First-principles data

## Ba3Sc2O7 (space group I4/mmm), neutral O vacancy (site 3 of 3), 24-atom cell, from the pure elements
LDA results
remark: doubtful: it includes the strain energy of another functional's geometry
formation energy: 0.42 eV

## tetragonal Ta2MoSi2 (space group P4/mbm), (100)-oriented surface, 9.8 Å film
N12 results
work function: 4.22 eV

## Ta5Ru6Pt (space group Immm)
HSE06 results
computed band gap: 0.00 eV

## orthorhombic strontium hafnate (space group Cmcm), sodium atom occupying a strontium lattice site (8-fold site), 1 in 8
HSE06 results
substitution energy: 5.68 eV

## trigonal MnIr3Al2 (space group P-3m1), germanium atom occupying an aluminum lattice site, 1 in 12
r2SCAN+rVV10 results
remark: doubtful
net spin moment of the cell: 26.04 μB

## tetragonal Sr2Ca (space group I4/mmm), (110)-oriented surface, 11.6 Å film
HSE06 results
density of states within about 0.2 eV of the Fermi level: 1.076 states/eV per atom

## rhombohedral SrCu3 (space group R-3m), (11-20)-oriented surface, 8.3 Å film
PBEsol results
density of states within about 0.2 eV of the Fermi level: 0.418 states/eV per atom

## orthorhombic La3SnSb2 (space group Immm), (100)-oriented surface, 9.0 Å film
LDA results
work function: 3.88 eV

## beta-TaNO (space group P21/c), P substituting for N, 12.5% P
HSE06 results
computed widest gap near the Fermi level: 2.172 eV
computed gap between filled and empty levels: 2.172 eV
measured: undoped TaNO (P21/c): band gap = 2.5 eV (approximate value)

## cubic TiWMoAl (space group F-43m)
HSE06 results
computed band gap: 0.00 eV

## monoclinic AuCu2NiSn2 (space group C2/m), (100)-oriented surface, 13.0 Å film
PBEsol results
work function: 4.55 eV

## orthorhombic MgVO3 (space group Cmcm), gallium atom occupying a magnesium lattice site, 1 in 6
mBEEF results
net spin moment of the cell: 7 μB
largest spin moment on one atom: 1.808 μB

## WSSe (space group P-6m2), Mo substituting for W (next to 6 S), 1 in 8
r2SCAN+D3(BJ) results
substitution energy: -0.26 eV

## tetragonal Y2Ni4GeAs3 (space group P-4m2)
HSE06 results
elastic constant C33: 187.5 GPa
elastic constant C44: 47.35 GPa
Poisson's ratio (Hill average): 0.350

## monoclinic CuC4N2H4Cl2 (space group C2/m), two-dimensional crystal, 3 layers
rVV10 results
remark: doubtful
mean electron effective mass: 7.10 m_e

## orthorhombic Mg3HfZr2Ni3 (space group Amm2)
AM05 results
remark: doubtful: it includes the strain energy of another functional's geometry
formation energy: -0.15 eV/atom

## rhombohedral LaFe (space group R-3m)
HSEsol results
remark: doubtful: the result may owe much to the strain of another method's geometry
largest spin moment on one atom: 2.784 μB

## tetragonal Cs4TlCl5 (space group I4), (110)-oriented surface, 7.6 Å film
PBEsol results
computed smallest direct gap: 3.973 eV

## Cs2LiIrBr6 (space group P-3m1), Te substituting for Br, 1 in 18
r2SCAN+D3(BJ)-ATM results
substitution energy: 2.28 eV

## B2 VRu (space group Pm-3m), Sr substituting for V, 1 in 16
PBEsol results
density of states within about 0.4 eV of the Fermi level: 1.352 states/eV per atom

## orthorhombic Hg3STe2 (space group Cmc21), (100)-oriented surface, 20.0 Å film
vdW-DF-cx results
electron affinity: 4.92 eV

## orthorhombic FeCoNi3 (space group Cmcm), (001)-oriented surface, 3.5 Å film
HISS results
remark: doubtful: the cells may be in different spin or electronic states, so their differences needn't come from the stated change
net magnetic moment: 1.59 μB/atom

## YZnIn6 (space group P4/mmm), Sn substituting for In (site 1 of 2), 1 in 24
HSE06 results
density of states within about 0.4 eV of the Fermi level: 0.418 states/eV per atom

## cubic NbCr4Ga (space group F-43m)
r2SCAN results
density of states within about 0.4 eV of the Fermi level: 0.575 states/eV per atom